wurtzite GaN [P63mc], Mn on Ga's site, charge +1, spin 3/2, about Cs symmetry, nucleus: Ga with 4 N at 1.93 to 2.00 Å, 3.2 Å from the atom with the most spin, mean of 2 alike by r²SCAN on HSE06 geometries (remark: the isotropic part lacks core polarization; in a test radical the isotropic part was over 25% off the all-electron value) => Fermi contact term for ⁶⁹Ga 25.2 MHz, b(⁶⁹Ga) (axial hf term, A∥ = a + 2b) 1.75 MHz
beta-Ga2O3 [C2/m, monoclinic], Zn–Al complex (Zn_{Ga}–Al_{Ga}), charge +1, spin 1, on the Ga site with 4 O at a mean 1.84 Å and the Ga site with 6 O at a mean 2.00 Å, about C1 symmetry, nucleus: Ga with 4 O at 1.82 to 1.92 Å, 1.92 Å from the atom with the most spin by hybrid DFT (HSE06) (remark: the isotropic part lacks core polarization) => Fermi contact term for ⁶⁹Ga -31.4 MHz, b(⁶⁹Ga) (axial hf term, A∥ = a + 2b) -0.49 MHz